Q: What does B2GP-PLYP-D3(BJ)//ωB97X-D3(BJ) give for the gas-phase dissociative ionization e⁻ + GaF3(OMe2) → GaF2(OMe2)⁺ + F + 2 e⁻ (remark: not checked against measurements)?
A: The thermochemical threshold energy at 0 K is 12.57 eV.

Q: What does DD-PBE0 on HSE06 geometries give for the point defect Feᵢ in Si (charge 0, spin 1, about Td symmetry, nucleus: Si with 4 Si at 2.35 to 2.36 Å, 4.52 Å from the atom with the most spin, mean of 12 alike) (remark: the isotropic part lacks core polarization)?
A: The isotropic ²⁹Si hyperfine coupling a is -2.54 MHz and the axial ²⁹Si hyperfine coupling b (A∥ = a + 2b) is -0.46 MHz.

Q: What does HSE06 on r2SCAN geometries give for a Zn atom (neighbours O at 1.97, 2.01, 2.03 and 2.49 Å; H at 1.66 Å; nearest metal Zn at 3.04 Å; 1.66 Å from the defect) at an O vacancy holding two H (charge 0; as two H on metals; the missing O was bonded to 1 In, 1 Ga and 2 Zn; nearest metals In at 1.9 Å, Ga at 2.0 Å, Zn at 2.1 Å, Zn at 2.2 Å and Zn at 3.6 Å) in amorphous In-Ga-Zn-O (In:Ga:Zn = 2:1:1) (remark: such values missed their lab check; a learned potential made the glass; the sign means little, as η is near 1)?
A: The quadrupole coupling C_Q of ⁶⁷Zn is -18.6 MHz and the field-gradient asymmetry η is 0.91.

Task: estimate the PBEsol on r2SCAN geometries result for Ge interstitial in a-SiO₂ (q = 0, average of the lowest-energy sites of the cells) (remark: not checked against measurements; a learned potential made the glass).
Answer: solution energy (against bulk Ge) 2.56 eV and solution energy (against a free Ge atom) -1.59 eV

Task: estimate the transition-state theory on optB88-vdW//r2SCAN+rVV10 result for HfCl4 adsorbed on a full inhibitor layer of iodoethane (bound by EtI → C2H5* + I*; 2.7 per nm²) on clean Cu(111) surface (supercell area 1.48 nm², p_gas = 10 Pa) (remark: not checked against measurements; the inhibitors move aside, over an unknown barrier; with estimated vibrations).
Answer: log10 of the equilibrium fractional coverage by the intact molecule, ignoring reactions (250 °C) -8.4

Q: What does ωB97X-D3(BJ) give for gaseous In(O2CH)3⁺ (doublet, rearranged, cation of: tris(formato)indium)?
A: The shortest In-O distance is 2.128 Å.

Task: estimate the LC-ωPBE-D3(BJ)/SMD//B3LYP-D4 result for the hydrolytic cleavage of the Si–F bond in Si(OH)₃-F in liquid water (in pure water, 3 extra waters treated explicitly, associative pathway other than the most favorable one found) (remark: this method missed its lab check).
Answer: Gibbs energy barrier at 25 °C (largest rise from the reactants or any minimum reached first) 77.6 kJ/mol

Q: What does ωB97M-V on a saddle from the learned potential OrbMol-v2 give for the gas-phase protolysis Ru(C2H5)Cp(CO)2 + HCl → RuCpCl(CO)2 + C2H6 (remark: not checked against measurements; DFT didn't confirm this saddle)?
A: The transition-state electronic energy relative to the separated reactants (singlet path, step 2 of 2) is 51.5 kJ/mol.